{"compound": "monoclinic CuAl2Se3Br", "space_group": "Cm, #8", "method": "B3PW91", "theoretical smallest valence-to-conduction band gap at the same k-point [eV]": 2.780}
{"compound": "orthorhombic TiSiO4", "space_group": "C2221, #20", "system": "fixed SnSiO4 cell", "method": "r2SCAN50+SOC", "theoretical smallest valence-to-conduction band gap at the same k-point [eV]": 9.972}